DFT results

HISS+SOC run on (11-20)-oriented K6O2Se surface (P-31m, no. 162), 6.9 Å thick layer finished: electron affinity = 0.87 eV
HSE06 hybrid DFT run on (11-20)-oriented KLiMnCl6 surface (P312, no. 149), 9.3 Å thick layer (remark: doubtful: the cell's symmetry or starting geometry may have kept it from a lower structure) finished: electron affinity = 7.04 eV
r2SCAN+D3(BJ) run on (001)-oriented NaSO4 surface (P-1, no. 2), 11.5 Å thick layer finished: electron affinity = 3.10 eV
DFT (PBEsol) run on (11-20)-oriented YZnAsO surface (R-3m, no. 166), 3.9 Å thick layer finished: electron affinity = 3.21 eV
r2SCAN meta-GGA run on (010)-oriented CuGaSTe surface (Cc, no. 9), 8.0 Å thick layer finished: electron affinity = 3.71 eV
HSE06+D3 run on Ca2SCl2 (R-3m, no. 166), sheet, 1 layer thick finished: electron affinity = 2.87 eV
SCAN+rVV10 run on AlBN2 (R3m), (11-20) surface, 8.5 Å film finished: electron affinity = 2.33 eV
HLE17 run on (001)-oriented TlAt surface (Fm-3m, no. 225), 3.5 Å thick layer finished: electron affinity = 3.13 eV